compound & space group & case & method & remark & result \\
\hline
zinc-blende GaAs & F-43m & Ti on Ga's site, net spin 1 μB at charge 0 and 2 μB at charge -1 & HISS & such barriers missed their lab check, and real ones can be far lower & classical thermal barrier for electron capture from the 1D configuration-coordinate model, starting charge state 0 0.47 eV; non-radiative electron-capture barrier by Marcus theory, starting from charge state 0 0.42 eV \\
free-standing (001) slab of polar orthorhombic (Pca21) HfO2 with 6 cation layers & - & polar axis c, 1×2 cell, with 2 × (OH⁻ added on the positive face and H⁺ added on the negative face), doped with 2 Nd for Hf and 1 O vacancy per 52 Å² cell, dopants in the outermost cation layer at the polarization's negative face & r2SCAN+rVV10 & not checked against measurements; sensitive to the arrangement of H; the k-mesh can miss a band edge; 4f levels left out & ionisation energy of the positively polarised face 6.67 eV; E_vac − E_VBM at the negative polar surface 5.30 eV; electron affinity E_vac − E_C on the side with positive bound polarization charge 2.40 eV; electron affinity χ of the negatively poled surface 1.03 eV; calculated E_gap (counting any surface states) 4.27 eV \\
the gas-phase dissociative ionization e⁻ + WCp(CO) → WCp + CO⁺ + 2 e⁻ & - & - & PBE0-D3(BJ)//ωB97X-D3(BJ) & not checked against measurements; a ground state's spin is unsure; a structure keeps a stray imaginary mode & thermochemical threshold at 0 K 16.54 eV \\
the reaction Ta(CH3CH(CH2)CH3)I4* + H* → TaI4* + CH3CH(CH3)CH3* on Al-terminated Al3Ta(110) & - & - & RPBE//rev-vdW-DF2 & - & energy barrier measured from the isolated adsorbed reactants 0.30 eV \\
HN(CH3)2 adsorbed on Si-terminated Mo5Si3(110) & - & - & optB88-vdW//rev-vdW-DF2 & the same calculation in rev-vdW-DF2 missed its lab check & adsorption energy E_ads (negative = bound) -1.14 eV; formation energy E_f with respect to gaseous CH4, NH3 and H2 0.74 eV \\
isolated neutral Cd–Ba atom pair & - & lowest electronic state found, head-on collision, by centre-of-mass energy & scalar-relativistic ωB97M-V & not checked against measurements & apsis of the collision at 1000 eV 0.735 Å; apsis of the collision at 3000 eV 0.530 Å \\
gaseous SnEt3 & - & name: triethyltin & binary-encounter-Bethe (BEB) theory on Hartree-Fock orbitals with an ωB97M-V threshold & not checked against measurements & Maxwellian electron-impact ionization rate coefficient at T_e = 2 eV 1.1e-15 m³/s; Maxwellian electron-impact ionization rate coefficient at T_e = 3 eV 6.2e-15 m³/s; Maxwellian electron-impact ionization rate coefficient at T_e = 5 eV 3.3e-14 m³/s; Maxwellian electron-impact ionization rate coefficient at T_e = 10 eV 1.6e-13 m³/s \\
aqueous cleavage of the Si-H bond of Si(BH3⁻)(SiH3)(OH)-H (a cluster model of silicon with boron) by F⁻ & - & 3 further explicit waters, etchant at 1 mol/L, associative path & LC-ωPBE-D3(BJ)/SMD//B3LYP-D4 & this method missed its lab check; continuum solvation is poor at so high a charge & G(reactant complex) − G(separated reactants) at 25 °C 28.7 kJ/mol; Gibbs free energy change at 25 °C from the separated reactants to transition state 1 (Si-F bond-forming step) 115.9 kJ/mol; Gibbs free energy change for forming the intermediate adduct from the separated reactants at 25 °C 101.3 kJ/mol; ΔG‡ of TS2 measured from the separated reactants at 25 °C (Si–H scission and 2 H transfers) 115.8 kJ/mol; ΔG_PC relative to isolated reactants (T = 25 °C) -19.1 kJ/mol \\
ZrCp(NMe2)3 adsorbed on bare monoclinic ZrO2(-111) & - & coverage 0.75 per nm², intact & r2SCAN+rVV10 & not checked against measurements & adsorption energy (negative if bound) -2.75 eV \\
SiH4 on amorphous SiO2 with 4.1 OH/nm² & - & coverage 0.69 per nm², intact & CCSD(T)-corrected RPA+rSE//r2SCAN+rVV10 & not checked against measurements; one small patch, and a learned potential made the glass; the surface is metastable, as it has a lower form & adsorption energy (negative if bound) -0.29 eV \\
monoclinic (P21/c) ZrO2 with uncompensated vacancies on 1.56% of the O sites & - & clamped to the polar phase's (111) plane at 0% biaxial strain, in its own lowest orientation, Zr32O63 cell & r2SCAN & not checked against measurements; the monoclinic phase is strongly distorted & pseudocubic lattice parameter, shortest axis 5.103 Å; intermediate edge length of the pseudocubic cell 5.208 Å; largest of the three pseudocubic cell lengths 5.425 Å \\
decomposition of HCOOH* to CHOH* + O* on the (0001) surface of ruthenium precovered with ethylbenzene at 1.3 molecules per square nanometer & - & 1.59 nm² cell, PhEt: ethylbenzene & optB88-vdW//rev-vdW-DF2 & the same calculation in rev-vdW-DF2 missed its lab check on clean surfaces' barriers; any barrier to entering the layer is left out & E_a,app (from the gas-phase reactant) -0.24 eV \\
Gd-substituted m-phase Hf0.5Zr0.5O2 (P21/c) with a Gd cation fraction of 6.25% and a compensating O-vacancy fraction of 1.56% & - & clamped to the polar phase's (001) plane at +2% biaxial strain, in its own lowest orientation, one quasi-random Hf15Zr15Gd2O63 cell & r2SCAN & not checked against measurements & mean strain-clamped static permittivity, electronic plus ionic 18.7; clamped out-of-plane static permittivity, with the long and twofold axes both in the film plane 20.9; average high-frequency dielectric constant ε_∞ 4.62; minimum principal static dielectric constant (clamped, constant strain) 16.1; ε_2^S (static, ε_1^S ≤ ε_2^S ≤ ε_3^S, principal values) 19.0; largest principal low-frequency dielectric constant, clamped (fixed strain) 20.9 \\
reaction of AlH(CH3)2 with CH3OH to form AlH(CH3O)(CH3) and CH4 in the gas phase & - & - & ωB97X-D3(BJ) & - & Al–O internuclear separation for the new bond in the first-listed product 1.70 Å; Mayer bond order of the new Al-O bond in the first product 1.15; net atomic charge of Al in the first product by Hirshfeld partitioning 0.58 e; length of the newly formed H–C bond in the second product 1.10 Å; Mayer bond order of the new H-C bond in the second product 1.00 \\
amorphous Ga2O3 (a-Ga2O3) & - & H atom (neighbours Ga at 1.58 Å (which has 3 O); nearest O at 2.79 and 2.94 Å) at an O vacancy holding one H (charge 0; as H on metal; the missing O was bonded to 3 Ga; nearest metals Ga at 1.9 Å, Ga at 2.0 Å, Ga at 2.4 Å, Ga at 3.4 Å and Ga at 3.6 Å) & LAK on r2SCAN geometries & not checked against measurements; a learned potential made the glass; it may ionize in a larger cell; this form is never the stable one in HSE06 & one-third of the trace of the ¹H hyperfine tensor -59.1 MHz; ¹H A-tensor principal value (smallest by absolute value) -30.5 MHz; ¹H A-tensor principal value (middle by absolute value) -73.1 MHz; largest-magnitude eigenvalue of the ¹H hyperfine matrix -73.8 MHz \\
isolated neutral Rh–Os atom pair & - & lowest electronic state found, head-on collision, by centre-of-mass energy & scalar-relativistic PBE0 & not checked against measurements & apsis of the collision at 300 eV 0.955 Å; apsis of the collision at 1000 eV 0.728 Å; apsis of the collision at 3000 eV 0.536 Å \\